DFT results

| Formula | Case | Functional | Remark | Result |
|---|---|---|---|---|
| cleavage of surface-bound SiH into adsorbed H and Si atoms on the Co/Si-terminated (100) facet of CoSi | - | harmonic transition-state theory on RPBE//rev-vdW-DF2 | - | log₁₀ of the forward rate constant k$_{f}$ (s⁻¹) at 200 °C 12.9; log₁₀ of the forward rate constant k$_{f}$ (s⁻¹) at 300 °C 12.9; log₁₀ of the forward rate constant k$_{f}$ (s⁻¹) at 400 °C 12.9; log10 of the reverse rate coefficient in s⁻¹ per surface site at 300 °C, for unit coverages of the reacting species 12.8 |
| Na + Tl system (two neutral atoms in free space) | lowest electronic state found, spin-unrestricted | scalar-relativistic r2SCAN | - | net unpaired electron count at an internuclear distance of 2.2 Å 2; net unpaired electron count at an internuclear distance of 2.4 Å 2; net unpaired electron count at an internuclear distance of 2.6 Å 2; net unpaired electron count at an internuclear distance of 2.8 Å 2 |
| transition state of the gas-phase reaction Ru(chd)(CO)2 + Si(NH2)(OSiH3)3 → RuH(NHSi(OSiH3)3)(chd)(CO)2 | singlet path; second reactant: a molecular model of an amino group on oxide; surface modeled: silicon oxynitride; chd: 1,3-cyclohexadiene | ωB97X-D3(BJ) | - | imaginary frequency magnitude 1114 cm-1; net charge of the first reactant fragment from Hirshfeld population analysis 0.27 e |
| initial complex formed between AlH(CH$_{3}$)$_{2}$ and SiH$_{2}$ in the gas phase en route to the insertion product AlH(SiH$_{2}$CH$_{3}$)(CH$_{3}$) | singlet | PBE0-D3(BJ)//ωB97X-D3(BJ) | not checked against measurements | enthalpy relative to the separated reactants at 298 K -199.9 kJ/mol |
| Sc + Cr system (two neutral atoms in free space) | lowest electronic state found, head-on collision, by centre-of-mass energy | scalar-relativistic CCSD(T) | not checked against measurements | r$_{min}$ at 10 eV 1.356 angstrom; r$_{min}$ at 30 eV 1.148 angstrom; r$_{min}$ at 100 eV 0.904 angstrom; r$_{min}$ at 300 eV 0.693 angstrom; r$_{min}$ at 1000 eV 0.4948 angstrom; r$_{min}$ at 3000 eV 0.3311 angstrom |
| gas-phase reaction e + Mn(CO)₅ → CO⁺ + Mn(CO)₄ + 2e | - | r2SCAN-D4//ωB97X-D3(BJ) | not checked against measurements; the double hybrid and the other functionals disagree; a ground state's spin is unsure | 0 K thermochemical threshold energy 15.88 eV |
| SrHfO$_{3}$ perovskite with 2 La on Sr sites and 1 strontium vacancy per 8 f.u. | lowest arrangement found, stress-free, space group Pm, pseudocubic axes a ≤ b ≤ c, single domain at 0 K and fixed strain | DFT (PBEsol) | the same calculation in r2SCAN+rVV10 missed its lab check | avg. static dielectric constant κ 29.0; total (electronic + ionic) dielectric constant along a 29.9; static permittivity ε$_{b}$ 31.5; static permittivity ε$_{c}$ 25.5 |
| bimolecular surface reaction of Zn(C$_{2}$H$_{5}$)$_{2}$ and MoF$_{6}$ adsorbates to Zn(C$_{2}$H$_{5}$)$_{2}$F and MoF$_{5}$ adsorbates on the (110) face of molybdenum | - | r2SCAN+rVV10//rev-vdW-DF2 | this method puts whole depositions too far uphill; an adsorbed state has a lower form, perhaps behind a barrier; a bond is so stretched that an adsorbate may be little more than its pieces | Δ$_{r}$E for separately adsorbed species -1.71 eV |